Simulation summary

1. step *Ru(acac)3 + *O → *Ru(CH$_3$C(O)CHC(CH$_2$)O)(acac)2 + *OH on the (10$\bar{1}$1) facet of ruthenium, acac: acetylacetonate: rev-vdW-DF2 (remark: this method missed its lab check; close to its periodic image, so may depend on the cell's size; the barrier may be too low, as DFT didn't follow the whole path) ΔE‡ from the separately adsorbed reactants 0.98 eV
2. the reaction Zn(C2H5)* + RhF6* → Zn(C2H5)F* + RhF5* on Rh(111): r²SCAN+rVV10//rev-vdW-DF2 (remark: the same calculation in rev-vdW-DF2 missed its lab check; the energy of spin polarization is rev-vdW-DF2's; the saddle is only one stage's, and another may be higher; DFT didn't follow the whole path; the slab's lower magnetic state isn't used; the top lies below the separated reactants or products) ΔE‡ from the separately adsorbed reactants -0.70 eV
3. Al(CH$_3$CH(CH$_2$)CH$_3$)* + H* → Al* + CH$_3$CH(CH$_3$)CH$_3$* on Al/Ir-terminated IrAl(110): r²SCAN+rVV10//rev-vdW-DF2 (remark: the same calculation in rev-vdW-DF2 missed its lab check) ΔE‡ from the separately adsorbed reactants 1.88 eV
4. the reaction acac* + NH3* → Hacac* + NH2* on Ni(111), Hacac: acetylacetone (enol), acac: acetylacetonate: optB88-vdW//rev-vdW-DF2 (remark: the same calculation in rev-vdW-DF2 missed its lab check) ΔE‡ from the separately adsorbed reactants 1.01 eV
5. reaction Ti(Cp)* + H* → Ti* + CpH* on N/Ti-terminated TiN(100): optB88-vdW//rev-vdW-DF2 (remark: the same calculation in rev-vdW-DF2 missed its lab check; a lower minimum lies just before the saddle) ΔE‡ from the separately adsorbed reactants 2.12 eV
6. reaction MoH* + H* → Mo* + H$_2$* on Si-terminated tetragonal MoSi$_2$(112): RPBE//rev-vdW-DF2 (remark: probably too high; only an estimate, as no saddle converged) ΔE‡ from the separately adsorbed reactants 0.85 eV
7. the reaction TiCpCl3* + Al(CH3)2Cl* → TiCpCl2* + Al(CH3)2Cl2* on Al-terminated γ-TiAl(110): optB88-vdW//rev-vdW-DF2 (remark: the same calculation in rev-vdW-DF2 missed its lab check; the program warned about an electronic state; a lower minimum lies just before the saddle; only an estimate, as no saddle converged; further bonds break past the saddle) ΔE‡ from the separately adsorbed reactants 0.16 eV
8. surface reaction H$_2$O* + F* ⟶ HF* + OH* on the Mo(110) slab: r²SCAN+rVV10//rev-vdW-DF2 (remark: the same calculation in rev-vdW-DF2 missed its lab check) ΔE‡ from the separately adsorbed reactants 0.57 eV